- amorphous SiO₂ film surface with an areal OH density of 4.1/nm², bis(ethylcyclopentadienyl)ruthenium adsorbed on a full inhibitor layer of hexamethyldisilazane (bound by SiMe3(NHSiMe3) + H* → SiC3H9* + SiC3H11N; 2.8 per nm²), less one molecule per cell,, 1.45 nm² surface unit cell: HSE06-D3(BJ)//r²SCAN+rVV10 (remark: not checked against measurements; one patch of a glass that a learned potential made; the slab has a lower form) adsorption energy for molecular (undissociated) adsorption, negative if favourable -0.82 eV
- asymmetric 50.1° grain boundary (2 -3 0)/(-2 8 -7) (Σ39) in fcc Ir: PBEsol + Landauer transport (remark: the same calculation in r2SCAN missed its lab check) AR 0.585 fΩ m², electron reflection coefficient R (mean), (2 3̄ 0) side incidence 54.7 %, electron reflection coefficient R (mean), (2̄ 8 7̄) side incidence 53.8 %, Landauer conductance per unit area 0.9280 ×10¹⁵ S/m²
- wurtzite-phase Al₀.₆₇Sc₀.₃₃N(0001) layer between two molybdenum (110) contacts held at the same potential, 8 cation planes thick, ordered alloy with zigzag chains of the rarer cation, bcc Mo strained to fit the film, abrupt single-domain model, with 2/3 N added for each outermost cation at its top interface: RPBE on r²SCAN+rVV10 geometries (remark: not checked against measurements; an electrode reconstructed) Δ[(φn,top + φn,bottom)/2] between polarization states (up − down) -0.21 eV, [E(P↑) − E(P↓)]/A -1.43 J/m2
- 2L PtS₂ with antiparallel AbC-AcB stacking order, strain: +4% biaxial, stacking order: bottom → top, anions: uppercase: HSE06 on r²SCAN+rVV10 geometries (remark: not checked against measurements) theoretical band gap Eg 1.6 eV
- CHCCHCHCHCHO* → CHCCHCCHCHO* + H* on Ru(0001): optB88-vdW//rev-vdW-DF2 (remark: not checked against measurements) ΔE_rxn (species adsorbed separately) -0.24 eV
- NO adlayer on Si-terminated TaSi₂(101̄2), 1.53 nm² surface supercell: r²SCAN+rVV10//rev-vdW-DF2 (remark: not checked against measurements; the surface itself rearranges; may be too high, as it was run without spin) E_ads per adsorbate at 0.7 nm⁻² (average, negative = bound) -2.91 eV, E_ads per adsorbate at 2.6 nm⁻² (average, negative = bound) -2.77 eV, E_ads per adsorbate at 3.9 nm⁻² (average, negative = bound) -2.66 eV, E_ads per adsorbate at 7.9 nm⁻² (average, negative = bound) -2.44 eV
- acid ionization [WO₂F(OH)(H₂O)₂](aq) ⇌ H⁺(aq) + [WO₂F(OH)₂(H₂O)]⁻(aq): ωB97M-V/SMD//B3LYP-D4 with 12 explicit outer waters (remark: this method missed its lab check; the method's mean absolute error on like measurements is 1.6 log units) ionisation constant pKa at 25 °C 1.2, standard Gibbs energy of reaction (ΔrG°) at 25 °C 6.9 kJ/mol
- bare a-Al₂O₃ slab, reaction AlCl3* + PMe3(g) → AlCl3(PMe3)* at a top Al atom (originally bonded to 3 O), surface unit cell of 1.11 nm²: r²SCAN+rVV10 (remark: not checked against measurements; a state may be metastable; one patch of a glass that a learned potential made) ΔE_rxn for the ligand-uptake step -0.97 eV
- isolated neutral Ge–Y atom pair, pair energy minus the sum of the isolated-atom energies, lowest state found: scalar-relativistic MP2 (remark: not checked against measurements) interaction energy at a separation of 1.5 Å 18.12 eV, interaction energy at a separation of 1.8 Å 3.912 eV, interaction energy at a separation of 2 Å 0.391 eV, interaction energy at a separation of 2.2 Å -1.024 eV
- surface step Mo(CH₂CHCHCH₂)* + O* → Mo* + CH₂CHCH(CH₂)O* on the Mo(110) surface: harmonic transition-state theory on optB88-vdW//rev-vdW-DF2 (remark: the same calculation in rev-vdW-DF2 missed its lab check on barriers; the path may rise further; a much lower path may exist; only an estimate, as no saddle converged) log10 of the forward reaction rate per site in s⁻¹ at unit coverages and 200 °C -18.3, log10 of the forward reaction rate per site in s⁻¹ at unit coverages and 300 °C -12.8, log10 of the forward reaction rate per site in s⁻¹ at unit coverages and 400 °C -9.0, log10(k_rev/s⁻¹) at 300 °C, per site at unit coverages 4.3
- amorphous 1:2:1 indium-gallium-zinc oxide, O atom (bonded to 1 In, 1 Ga and 2 Zn at 1.90 to 2.21 Å), defect-free, melt-quenched sample 4: LAK on r²SCAN geometries (remark: such values missed their lab check; a learned potential made the glass) oxygen-17 quadrupolar coupling C_Q 2.45 MHz
- amorphous InGaZnO4 of low density (5.53 g/cm³), Ga atom (bonded to 4 O; 3.51 Å from the defect) at an O vacancy holding one H (charge -1; as H on metal; the missing O was bonded to 1 Ga and 2 Zn; nearest metals Ga at 1.8 Å, Zn at 2.1 Å, Zn at 2.6 Å, In at 2.9 Å and Ga at 3.1 Å): r2SCAN (remark: not checked against measurements; a learned potential made the glass; the structure isn't a minimum in HSE06; it may ionize in a larger cell; metals trap two of the electrons, and in HSE06 such forms are almost never as stable as charge +1; includes a lasting rearrangement of the glass; without the cell's charged background, about 0.2 eV higher per unit of positive charge; with the core hole its sign may differ) initial-state Ga 1s binding energy relative to the average for gallium in the defect-free film 0.19 eV, ΔEB(Ga 1s, initial state) with respect to the same site in the defect-free cell -0.03 eV
- Al (aluminium) [Fm3̄m], Mn_Al-H_i pair, 108-atom host supercell: RPBE on rescaled r²SCAN geometries (remark: not checked against measurements; takes r2SCAN's k-mesh correction, which is too large for this functional; the functionals find different magnetic states; may not be converged with the k-mesh; only an order of magnitude, with no vibrational entropy) common logarithm of the equilibrium pair formation constant at 100 °C (pairs over the product of unbound solutes, each normalised per host atom, at infinite dilution) 2.2, common logarithm of the equilibrium pair formation constant at 400 °C (pairs over the product of unbound solutes, each normalised per host atom, at infinite dilution) 1.7
- zinc-blende aluminum monophosphide, substitutional tantalum on the aluminum site (Ta_Al), neutral charge state, spin magnetic moment 2 μB: HSE06 onsite force constant Φii of the tantalum atom along any direction 16.2 eV/Å²
- the gas-phase dissociative electron attachment e⁻ + SnCl2(OMe2) → SnCl(OMe2)⁻ (as loosely held pieces) + Cl: B2GP-PLYP-D3(BJ)//ωB97X-D3(BJ) (remark: not checked against measurements) thermochemical threshold Eth(0 K) 3.15 eV
- Ge (germanium) [Fd3̄m], uniaxial tension along [100] superimposed on a constant hydrostatic pressure of 8 GPa, other stress components relaxed, stress and strain relative to the hydrostatic state: PBEsol (remark: not checked against measurements; in r2SCAN an instability sets in before the peak) ideal strength in tension (first peak of the true stress vs. strain curve) 18.4 GPa, engineering strain at the peak of the tensile stress–strain curve 21.4 %
- gaseous Zr(NMe2)3, name: tris(dimethylamido)zirconium: ωB97M-V without VV10//ωB97X-D3(BJ) (remark: not checked against measurements) mean static electronic polarizability ⟨α⟩ 24.8 Å³
- aqueous reaction PH(O)(OCH₂CH₃)-OCH₂CH₃ + H₃O⁺ (acid hydrolysis of the P-O bond), extra explicit waters: 3, etchant: 1 M, mechanism: associative: LC-ωPBE-D3(BJ)/SMD//B3LYP-D4 (remark: this method missed its lab check; a lower path may exist; probably too high, as the hydronium must stay beside the bond) Δ‡G at 25 °C (greatest increase from the reactants or any preceding local minimum) 125.6 kJ/mol, log10 of the Eyring rate constant per bond (s⁻¹) at 25 °C and 1 M etchant -9.2
- amorphous In-Zn oxide (In:Zn = 1:3), In atom (with a share of the trapped electrons; neighbours O at 2.14, 2.19 and 2.20 Å; nearest metal Zn at 2.86 Å; 1.7 Å from the defect) at an O vacancy (charge 0; the missing O was bonded to 1 In and 3 Zn; nearest metals In at 1.7 Å, Zn at 1.8 Å, Zn at 1.9 Å, Zn at 2.3 Å and Zn at 3.4 Å): HSE06 on r²SCAN geometries (remark: such values missed their lab check, which had only other elements; a learned potential made the glass) QCC C_Q for In-115 -294 MHz, asymmetry parameter of the nuclear quadrupole interaction 0.08
- copper substituted for one ruthenium atom 2.2 Å beneath the CsCl-type RuSi(110) surface terminated by both ruthenium and silicon: rev-vdW-DF2 height h of Cu above the top atoms of the bare surface -2.18 Å, Cu offset from the lattice site 0.03 Å, nearest-neighbor Cu–Si distance 2.55 Å, nearest-neighbor Cu–Ru distance 2.77 Å, QTAIM charge of Cu 0.01 e, greatest distance moved by a host atom 0.20 Å
- atomic I adsorbed on Si-terminated C54-TiSi2(111) precovered with 17.6 Si per nm², 1.36 nm² cell: r²SCAN+rVV10//rev-vdW-DF2 (remark: the same calculation in rev-vdW-DF2 missed its lab check on clean surfaces; the surface itself rearranges; the layer rearranges into a lower form than its reference; the layer has a lower arrangement that the search missed; the search may have missed a lower arrangement of the layer) E_ads (negative if bound) -2.92 eV, ΔΔE_ads vs. clean surface (positive = weaker binding) -0.47 eV
- HfO₂ (hafnium(IV) oxide) [Pca2₁], substitutional molybdenum on the hafnium site (Mo_Hf): r2SCAN (remark: the spin is unsure) unpaired-electron count n_unp at a net charge of +2 0.0, unpaired-electron count n_unp at a net charge of +1 1, unpaired-electron count n_unp at a net charge of 0 2, unpaired-electron count n_unp at a net charge of -1 3, unpaired-electron count n_unp at a net charge of -2 2, unpaired-electron count n_unp at a net charge of -3 1
- Zr5AlSn3 [P63/mcm], r2SCAN structure: HSE06 + Boltzmann transport with a constant relaxation time (remark: the same calculation in r2SCAN missed its lab check on Hall coefficients for a constant mean free path; so anisotropic that a polycrystal's value can lie far from the mean) ordinary RH (B ∥ a, B → 0, 295 K) -0.907 ×10⁻¹⁰ m³/C, ordinary part of the weak-field Hall coefficient at 295 K for H//c (RH < 0 if electron-like) 3.24 ×10⁻¹⁰ m³/C, ordinary Hall effect (OHE) coefficient averaged over orientations at 295 K (weak field, negative for electrons) 0.477 ×10⁻¹⁰ m³/C
- free-standing (100) slab of tetragonal (P42/nmc) Hf₀.₅Zr₀.₅O₂ with 5 cation layers, pristine surface, alternating planes of hafnium and zirconium, indexed using lattice parameters 3.6, 3.6 and 5.2 Å: r²SCAN+rVV10 (remark: the same calculation in HSE06 missed its lab check; the k-mesh can miss a band edge) average bulk-referenced IP of the two surfaces 6.21 eV